Computed values

| compound | symmetry | case | functional | remark | result |
|---|---|---|---|---|---|
| hexagonal niobium disilicide | P6222 | freestanding 1.32-nm-thick (0001)-oriented thin film, thickness of 6 atomic planes | PBEsol + non-self-consistent spin-orbit coupling on rescaled r2SCAN geometries | - | density of states at the Fermi level 0.661 states/(eV atom) |
| trigonal ditantalum nitride | P-3m1 | isolated [2-1-10] wire in vacuum, 1.08 nm in diameter,, 21 atoms/cell, cell formula Ta14N7 | PBEsol on rescaled r2SCAN geometries | not checked against measurements | E − E_bulk per atom at 0 K 0.951 eV/atom; effective surface energy γ_eff at 0 K (excess energy per nominal area) 3.10 J/m^2 |
| reaction Rh(C2H4)2(acac)* → Rh(CH3C(O)CHC(CH2)O)(C2H4)2* + H* on Rh(211) precovered with 11.2 H per nm² | - | 1.78 nm² cell, acac: acetylacetonate | RPBE//rev-vdW-DF2 | the reactant is unbound in this method, so this means little | E_a from the adsorbed reactant 0.71 eV |
| Ir | Fm-3m | randomly placed F atoms on Ir sites, 12.0 per 100 lattice sites | LDA on PBEsol geometries | the lattice partly rebuilt itself on relaxing | density of states at the Fermi level 0.91 states/(eV atom) |
| a free-standing (0001) film of 7 cation layers cut from wurtzite (P63mc) AlN | - | 2×2 cell, with 3 × (OH⁻ added on the positive face and H⁺ added on the negative face), doped with 1 Y for Al per 33 Å² cell, dopants in the outermost cation layer at the polarization's positive face | one-shot HSE06 on r2SCAN+rVV10 orbitals and geometries | the same calculation in r2SCAN+rVV10 missed its lab check; includes a lasting rearrangement of the host | E_seg (vs. film center, negative = favorable) -3.763 eV per Y |
| amorphous In-Ga-Zn oxide (In:Ga:Zn = 1:3:6) | - | O atom (bonded to 1 Ga and 2 Zn at 1.81 to 1.98 Å), defect-free, quenched sample 6 | r2SCAN | such values missed their lab check; a learned potential made the glass | ¹⁷O quadrupolar coupling constant C_Q 4.21 MHz; electric field gradient asymmetry parameter 0.85 |
| amorphous In-Ga mixed oxide with a molar In-to-Ga ratio of 1:1 | - | O atom (bonded to 1 In and 2 Ga; 3.10 Å from the defect) at an O vacancy holding one H (charge +1; as H on metal; the missing O was bonded to 3 In and 1 Ga; nearest metals In at 2.5 Å, In at 2.5 Å, In at 2.7 Å, Ga at 2.7 Å and In at 3.0 Å) | LAK on r2SCAN geometries | such values missed their lab check; a learned potential made the glass; includes a lasting rearrangement of the glass | ¹⁷O quadrupolar coupling constant C_Q 4.80 MHz |
| (101)-oriented alpha-cristobalite SiO2 with 4.9 Q3 Si-OH surface sites per nm² | - | band of the O-H stretch of hydrogen-bonded OH bonded to Si (the 2nd highest in wavenumber of 4 such; one mode per cell) at the reacting site before the step Si-O-H* + HfCl4 → Si-O-HfCl3* + HCl (earlier: SiCl4 binds at O-H and loses Cl as HCl, then H2O replaces the grafted group's Cl with OH, releasing HCl (three times)), 1.6 nm² per periodic cell | r2SCAN+rVV10 | such values missed their lab check in r2SCAN+rVV10; rough for a hydrogen-bonded group | anharmonic wavenumber estimated from a Morse potential 3340 cm⁻¹ |
| excess carbon atom in a-MoN | - | ensemble average over cells | r2SCAN on a learned potential's geometries | a learned potential made the glass; too high, as those sites weren't relaxed in DFT | median energy of its other sites above the most stable 2.85 eV |
| amorphous Nb2O5 | - | reaction Nb-O + H2 → Nb-H + H-O of one molecule with one Nb-O bond, at one 3.99 Å bond picked for a low transition state, with the attacked Nb bonded to 6 O, and the leaving O to 2 Nb at angles of 55° and 167° to the bond | rev-vdW-DF2 on r2SCAN+rVV10 geometries | not checked against measurements; a learned potential made the glass; other bonds change too; the search is unsure in glasses with a metal; counted from a lower form of the glass | energy of the pre-reaction complex relative to the gas-phase molecule and the bare glass 0.06 eV |
| reaction TiBr4* → TiBr3* + Br* on Al-terminated γ-TiAl(110) precovered with 8.8 CH3 per nm² | - | slab cell with a surface area of 1.37 nm² | RPBE//rev-vdW-DF2 | the surface itself rearranges; the layer rearranges into a lower form than its reference; counts from the reactant's rearranged layer; the top may be too high, as its layer is in a higher form than the reactant's; the search may have missed a lower arrangement of the layer; may include a further rebuilding of the surface; the layer is metastable; only an estimate, as no saddle converged; the reactant is unbound in this method, so this means little | E_a from the adsorbed reactant 1.19 eV |
| hexagonal tantalum nitride | P-6m2 | Na replacing Ta | r2SCAN | not checked against measurements; a structure wasn't relaxed in its final electronic state | solution energy of Na relative to bulk Na and bulk Ta 3.68 eV |
| Ge(100)-(2×1), with one OH and one H on each dimer, and every OH on the same side of the row, after replacing 2.3 OH per nm² by Cl | - | removal of one surface atom as GeCl(g), 1.28 nm² cell | RPBE//r2SCAN+rVV10 | not checked against measurements; an upper bound | lowest-energy removal cost among the sites examined, any ligands taken off the surface 3.49 eV |
| N vacancy close to the Al0.25Ga0.75N(0001)/Al2O3 interface | - | in Al0.25Ga0.75N, 3.5 Å from interface 2 (Al0.25Ga0.75N (000-1), N face, against Al2O3), 4 Ga neighbours | HISS | one site in one model; a metastable level in HSE06; the same calculation in HSE06 missed its lab check | thermodynamic charge transition level ε(+2/+1) referenced to the Al0.25Ga0.75N valence band maximum 1.41 eV; thermodynamic charge transition level ε(+1/0) referenced to the Al0.25Ga0.75N valence band maximum 3.92 eV; thermodynamic charge transition level ε(0/-1) referenced to the Al0.25Ga0.75N valence band maximum 3.84 eV |
| substitutional chlorine impurity (Cl_O) in amorphous In-Ga-Zn-O of composition In:Ga:Zn = 3:2:1 | - | O site, original bond lengths 2.01 Å (Zn), 2.04 Å (In), 2.10 Å (In) | DD-PBE0 | a learned potential made the glass; not checked against measurements; one site in one model | Fermi level, counted upwards from the conduction band minimum, at which the ion takes two electrons and parts into a neutral O vacancy and a distant ion (charge +1) 0.15 eV |
| bare monoclinic ZrO2(-111) | - | surface Zr atom (bonded to 6 O, and to N of the adsorbate; 0.8 Å below the adsorbate-free surface's top heavy atom; one of 2 alike) beside intact adsorbed SiH2(NHtBu)2, coverage 0.75 per nm² | PBEsol ΔSCF on r2SCAN+rVV10 geometries | its lab check passed, but had no case like this; its calibration, in a metal, may not carry over; less sure for a transition metal in a compound | Zr 3d5/2 binding energy (referenced to the vacuum level of the adsorbate-free surface, calibrated to one measured line) 186.35 eV |
| the reactant complex of the gas-phase oxidative addition Mo(EtCp)2 + CH3CH2I → Mo(C2H5)(EtCp)2I | - | triplet | ωB97X-D3(BJ) | - | carbon–iodine distance for the bond that the reaction cleaves 2.13 Å; MBO(C–I) for the bond broken during the reaction 1.03; Mo-C bond distance (bond that forms during the reaction) 4.08 Å; Mayer bond order for the molybdenum–carbon bond established in the course of the reaction 0.00; Mo-I bond distance (bond that forms during the reaction) 4.50 Å; Mayer bond order for the molybdenum–iodine bond established in the course of the reaction 0.02 |
| Si4O5N2 glass | - | reaction Si-N + HCl → Si-Cl + H-N of one molecule with one Si-N bond, cleavage of one typical 1.73 Å bond between the attacked Si (bonded to 2 O, 2 N) and N (bonded to 3 Si, at 107° and 129° to the cleaved bond) | rev-vdW-DF2 on r2SCAN+rVV10 geometries | not checked against measurements; a learned potential made the glass | energy of the pre-reaction complex relative to the gas-phase molecule and the bare glass -0.44 eV |
| pristine copper (111) substrate | - | surface Cu atom (bonded to 9 Cu, and to O of the adsorbate; 0.1 Å above the adsorbate-free surface's top heavy atom) beside intact adsorbed tBuOH, adsorption density 1.14 nm⁻² | RPBE ΔSCF on r2SCAN+rVV10 geometries | its lab check passed, but had no case like this | Cu 2p3/2 core-level binding energy relative to E_F (calibrated against one experimental peak) 932.43 eV; Cu 2p3/2 core-level shift with respect to the substrate line -0.38 eV |
| a shorted capacitor of wurtzite Zn0.67Mg0.33O (0001) between V-ended VN(111) electrodes | - | 8 cation planes thick, ordered alloy with zigzag chains of the rarer cation, rock-salt VN strained to fit the film, single domain | spin-polarized r2SCAN+rVV10 on geometries relaxed without spin | the same calculation in r2SCAN+rVV10 missed its lab check; an electrode reconstructed; an interface reacted; carriers spilled into the film in r2SCAN+rVV10, so barriers and fields reflect a pinned band edge, not the interface; includes any change in the interface's bonding | n-type Schottky barrier for P away from the electrode relative to P toward it -1.76 eV |
| cleavage of SiH3Cl* into SiH2Cl* + H* on a CoSi2(111) slab terminated by Si and pre-covered by 3.6 CO per nm² | - | slab cell with a surface area of 1.12 nm² | rev-vdW-DF2 | DFT didn't follow the whole path | length of the breaking Si-H bond in the transition state 1.73 Å; ν_imag of the transition state (magnitude, slab frozen) 531 cm⁻¹; net atomic Bader charges summed over the adsorbate in the transition state -0.23 e; E_ZPE(TS) − E_ZPE(IS) -0.07 eV |
| isolated Sb atom on Cl–Si(111) with one Cl bonded to every outermost Si atom | - | - | rev-vdW-DF2 | the same calculation in r2SCAN+rVV10 missed its lab check on barriers; a barrier under about 0.01 eV isn't resolved; the adatom is metastable, as it's lower once it enters or rearranges the surface | minimum activation energy for surface diffusion by hopping 0.008 eV |
| amorphous oxide with a metal composition of In:Ga:Zn = 2:1:1 | - | metal with a share of the trapped electrons at an O vacancy (charge 0) | r2SCAN ΔSCF | not checked against measurements; a learned potential made the glass; some sites may ionize in a larger cell; some sites include a lasting rearrangement of the glass | site-averaged In 3d CLS in 5-fold oxygen coordination (10 sites, site BE minus mean In BE in the defect-free film) -0.40 eV |
| oxidative addition of CH3CH2I to Ir(acac)(cod) in the gas phase, giving Ir(C2H5)(acac)(cod)I | - | acac: acetylacetonate, cod: 1,5-cyclooctadiene | PW6B95-D3(BJ)//ωB97X-D3(BJ) | the same calculation in ωB97M-V missed its lab check on activation energies; backside and radical paths weren't searched | activation enthalpy at 298 K relative to the separated reactants on the singlet surface 119.1 kJ/mol |
| gaseous GeF4(PH3) | - | name: tetrafluoro(phosphine)germanium | CCSD(T)//ωB97X-D3(BJ) | not checked against measurements | vertical ionization energy 11.71 eV; adiabatic ionisation potential (AIP) for forming the cation as weakly bound fragments 9.56 eV; AEA (anion consists of loosely bound fragments) 1.41 eV; anion VDE (anion is a weakly bound complex of fragments) 3.84 eV |
| the reactant complex of the gas-phase oxidative addition Ir(C2H4)(acac) + SiH2Cl2 → IrH(SiHCl2)(C2H4)(acac) | - | singlet; acac: acetylacetonate | ωB97X-D3(BJ) | - | S − S(separated reactants) at 298 K and 1 bar -182.2 J/(mol K); internuclear distance R(Ir–Cl) of the additional bond between the two reactant fragments 2.32 Å; Ir–Cl Mayer BO (additional inter-reactant bond) 0.77; Hirshfeld charge of the first reactant fragment 0.29 e |
| non-crystalline Al2O3 with 7.2 F atoms per square nanometre | - | ligand transfer F* + AlCl3 → Cl* + AlFCl2, which hands Cl to a top Al atom (originally bonded to 2 O and 2 F), 1.11 nm² slab cell | ωB97M-V//r2SCAN+rVV10 | r2SCAN+rVV10 missed its lab check on barriers; one patch of a glass that a learned potential made; the barrier may be largely the molecule's release from another site; the surface is metastable, as it has a lower form | ΔE‡ relative to the adsorbed state 0.85 eV; saddle-point energy relative to the separated reactants -1.12 eV; energy barrier of the back reaction from the adsorbed products 0.67 eV; max_(i<j) (E_j − E_i) along the reaction path, including desorption 1.95 eV |
| bare (10-10) β-Si3N4 | - | surface N atom (bonded to 2 Si, and to Si of the adsorbate; level with the adsorbate-free surface's top heavy atom) beside reacted SiMe3Cl (split into C3H9Si (on N) and Cl (on Si)), adsorption density 0.76 nm⁻² | r2SCAN ΔSCF on r2SCAN+rVV10 geometries | its lab check passed, but had no case like this; other products may be lower | N 1s binding energy (referenced to the vacuum level of the adsorbate-free surface, calibrated to one measured line) 402.92 eV; N 1s core-level shift with respect to the substrate line -0.59 eV; initial-state contribution to the N 1s core-level shift relative to the substrate peak -0.61 eV; final-state (screening) contribution to the N 1s binding energy shift from the substrate line 0.02 eV |
| hexagonal gallium nitride | - | Ga vacancy next to Cd replacing Ga, N↑ − N↓ equivalent to 3 μB at q = -1 and 2 μB at q = -2 | r2SCAN | the spin is unsure; the pair isn't bound at some charges; this method missed its lab check | (-/2-) thermodynamic transition level above the valence band edge 1.25 eV; (-/2-) thermodynamic transition level below the conduction band edge 1.11 eV |
| the aqueous cleavage of the Si-Ge bond of Si(OH)-Ge at a corner of a ten-atom cage cut from silicon and capped with H, as on a (111) face, with Si elsewhere (a cluster model of SiGe) by HF | - | 3 further explicit waters, etchant at 1 mol/L, associative path | LC-ωPBE-D3(BJ)/SMD//B3LYP-D4 | this method missed its lab check; the change with temperature is unreliable; rough, as its top isn't a saddle; ωB97M-V's barriers for Ge and SiGe are far above those from measured etch rates | log10 of the pseudo-first-order Eyring rate constant per bond in s⁻¹ at 80 °C and 1 mol/L etchant -1.7 |
| amorphous In-Ga-Zn oxide (In:Ga:Zn = 2:3:1) | - | O atom (neighbours Ga at 1.83 Å (which has 4 O), Zn at 1.89 Å (5 O), In at 2.16 Å (5 O); 2.97 Å from the defect) at an O vacancy (charge 0; the missing O was bonded to 2 In and 1 Ga; nearest metals Ga at 1.5 Å, In at 2.4 Å, In at 2.5 Å, Zn at 2.9 Å and Ga at 2.9 Å) | r2SCAN ΔSCF | not checked against measurements; a learned potential made the glass | O 1s XPS binding energy shift vs. the mean over O atoms in the defect-free film -0.71 eV |
| reaction Ru(Me-amd)2(CO)* → Ru(Me-amd)(CO)* + Me-amd* on Al/Ru-terminated RuAl(110) | - | Me-amd: N,N'-dimethylacetamidinate | harmonic transition-state theory on optB88-vdW//rev-vdW-DF2 | the same calculation in rev-vdW-DF2 missed its lab check on barriers | log₁₀ of the forward rate constant k_f (s⁻¹) at 200 °C 8.7; log₁₀ of the forward rate constant k_f (s⁻¹) at 300 °C 9.8; log₁₀ of the forward rate constant k_f (s⁻¹) at 400 °C 10.5; log10 of the reverse reaction rate per site in s⁻¹ at unit coverages and 300 °C 6.3 |